First-principles data

1. MgCdO2 (space group Cm, no. 8), absolute temperature 600 K: r²SCAN lattice thermal conductivity within one 100 nm grain (a) 3.0 W/(m K), lattice thermal conductivity within one 100 nm grain (b) 7.7 W/(m K), lattice thermal conductivity within one 100 nm grain (c) 3.6 W/(m K)
2. Rb2SnSbH (space group P2_1/m, no. 11), absolute temperature 300 K: r²SCAN+rVV10 lattice thermal conductivity within one 100 nm grain (a) 0.63 W/(m K), lattice thermal conductivity within one 100 nm grain (b) 1.1 W/(m K), lattice thermal conductivity within one 100 nm grain (c) 0.70 W/(m K)
3. manganese gallium oxide (MnGa2O4) (space group I-4, no. 82), absolute temperature 300 K: r²SCAN+U lattice thermal conductivity within one 100 nm grain (a) 7.5 W/(m K), lattice thermal conductivity within one 100 nm grain (b) 7.5 W/(m K), lattice thermal conductivity within one 100 nm grain (c) 10 W/(m K)
4. cerium(III) thioborate (CeBS3) (space group Pna2_1, no. 33), absolute temperature 300 K: r²SCAN lattice thermal conductivity within one 100 nm grain (a) 0.78 W/(m K), lattice thermal conductivity within one 100 nm grain (b) 0.94 W/(m K), lattice thermal conductivity within one 100 nm grain (c) 1.4 W/(m K)
5. Al2CO (space group R-3m), at 300 K: r²SCAN lattice thermal conductivity within one 100 nm grain (a) 12 W/(m K), lattice thermal conductivity within one 100 nm grain (b) 12 W/(m K), lattice thermal conductivity within one 100 nm grain (c) 11 W/(m K)
6. CsMnAs (space group P4/nmm), at 300 K: r²SCAN+rVV10 lattice thermal conductivity within one 100 nm grain (a) 2.8 W/(m K), lattice thermal conductivity within one 100 nm grain (b) 2.8 W/(m K), lattice thermal conductivity within one 100 nm grain (c) 0.91 W/(m K)
7. Ba3Y2F12 (space group P4/mbm, no. 127), absolute temperature 300 K: r²SCAN lattice thermal conductivity within one 100 nm grain (a) 0.94 W/(m K), lattice thermal conductivity within one 100 nm grain (b) 0.94 W/(m K), lattice thermal conductivity within one 100 nm grain (c) 1.2 W/(m K)
8. SrVO2(PO4) (space group P2_1/c, no. 14), absolute temperature 300 K: r²SCAN lattice thermal conductivity within one 100 nm grain (a) 1.4 W/(m K), lattice thermal conductivity within one 100 nm grain (b) 1.9 W/(m K), lattice thermal conductivity within one 100 nm grain (c) 2.0 W/(m K)
9. Sm2SnS5 (space group Pbam, no. 55), absolute temperature 600 K: r²SCAN lattice thermal conductivity within one 100 nm grain (a) 1.1 W/(m K), lattice thermal conductivity within one 100 nm grain (b) 1.4 W/(m K), lattice thermal conductivity within one 100 nm grain (c) 1.9 W/(m K)
10. Al5P3Se3 (space group Pmm2, no. 25), absolute temperature 600 K: r²SCAN lattice thermal conductivity within one 100 nm grain (a) 7.9 W/(m K), lattice thermal conductivity within one 100 nm grain (b) 2.7 W/(m K), lattice thermal conductivity within one 100 nm grain (c) 3.5 W/(m K)
11. Ca2NAt (space group R-3m, no. 166), absolute temperature 300 K: r²SCAN lattice thermal conductivity within one 100 nm grain (a) 3.0 W/(m K), lattice thermal conductivity within one 100 nm grain (b) 3.0 W/(m K), lattice thermal conductivity within one 100 nm grain (c) 1.1 W/(m K)
12. LaAcO2Te (space group I4mm, no. 107), absolute temperature 600 K: r²SCAN lattice thermal conductivity within one 100 nm grain (a) 3.2 W/(m K), lattice thermal conductivity within one 100 nm grain (b) 3.2 W/(m K), lattice thermal conductivity within one 100 nm grain (c) 1.1 W/(m K)
13. CrPSe4 (space group C2/m), at 600 K: r²SCAN+rVV10 lattice thermal conductivity within one 100 nm grain (a) 2.7 W/(m K), lattice thermal conductivity within one 100 nm grain (b) 1.7 W/(m K), lattice thermal conductivity within one 100 nm grain (c) 0.40 W/(m K)
14. potassium enneahydridorhenate (K2ReH9) (space group P-62m, no. 189), absolute temperature 300 K: r²SCAN lattice thermal conductivity within one 100 nm grain (a) 0.98 W/(m K), lattice thermal conductivity within one 100 nm grain (b) 0.98 W/(m K), lattice thermal conductivity within one 100 nm grain (c) 0.94 W/(m K)
15. Mg2HgZn2Se5 (space group I-4m2, no. 119), absolute temperature 300 K: r²SCAN+rVV10 lattice thermal conductivity within one 100 nm grain (a) 2.6 W/(m K), lattice thermal conductivity within one 100 nm grain (b) 2.6 W/(m K), lattice thermal conductivity within one 100 nm grain (c) 0.54 W/(m K)
16. CdBeTe2 (space group Pmc2_1, no. 26), absolute temperature 300 K: r²SCAN+rVV10 lattice thermal conductivity within one 100 nm grain (a) 4.7 W/(m K), lattice thermal conductivity within one 100 nm grain (b) 2.8 W/(m K), lattice thermal conductivity within one 100 nm grain (c) 2.7 W/(m K)
17. RhSbSe4 (space group C2/m, no. 12), absolute temperature 600 K: r²SCAN+rVV10 lattice thermal conductivity within one 100 nm grain (a) 0.74 W/(m K), lattice thermal conductivity within one 100 nm grain (b) 7.7 W/(m K), lattice thermal conductivity within one 100 nm grain (c) 6.6 W/(m K)
18. Mg2ZnMnO4 (space group I-42m, no. 121), absolute temperature 600 K: r²SCAN+U lattice thermal conductivity within one 100 nm grain (a) 13 W/(m K), lattice thermal conductivity within one 100 nm grain (b) 13 W/(m K), lattice thermal conductivity within one 100 nm grain (c) 8.0 W/(m K)
19. barium squarate (BaC4O4) (space group I4/mcm, no. 140), absolute temperature 300 K: r²SCAN lattice thermal conductivity within one 100 nm grain (a) 2.1 W/(m K), lattice thermal conductivity within one 100 nm grain (b) 2.1 W/(m K), lattice thermal conductivity within one 100 nm grain (c) 3.0 W/(m K)
20. lithium cobalt(II) phosphate (LiCoPO4) (space group C2/c, no. 15), absolute temperature 300 K: r²SCAN+U lattice thermal conductivity within one 100 nm grain (a) 5.7 W/(m K), lattice thermal conductivity within one 100 nm grain (b) 4.9 W/(m K), lattice thermal conductivity within one 100 nm grain (c) 5.5 W/(m K)
21. Janus SnSeS (space group P3m1), at 300 K: r²SCAN+rVV10 lattice thermal conductivity within one 100 nm grain (a) 6.9 W/(m K), lattice thermal conductivity within one 100 nm grain (b) 6.9 W/(m K), lattice thermal conductivity within one 100 nm grain (c) 0.76 W/(m K)
22. γ-BIBO, absolute temperature 300 K: r²SCAN lattice thermal conductivity within one 100 nm grain (a) 3.5 W/(m K), lattice thermal conductivity within one 100 nm grain (b) 2.7 W/(m K), lattice thermal conductivity within one 100 nm grain (c) 2.7 W/(m K)
23. AgTaWO6 (space group R3, no. 146), absolute temperature 600 K: r²SCAN lattice thermal conductivity within one 100 nm grain (a) 2.6 W/(m K), lattice thermal conductivity within one 100 nm grain (b) 2.6 W/(m K), lattice thermal conductivity within one 100 nm grain (c) 2.5 W/(m K)
24. magnesium telluride (MgTe) (space group Pmmn, no. 59), absolute temperature 300 K: r²SCAN+rVV10 lattice thermal conductivity within one 100 nm grain (a) 3.1 W/(m K), lattice thermal conductivity within one 100 nm grain (b) 1.6 W/(m K), lattice thermal conductivity within one 100 nm grain (c) 0.70 W/(m K)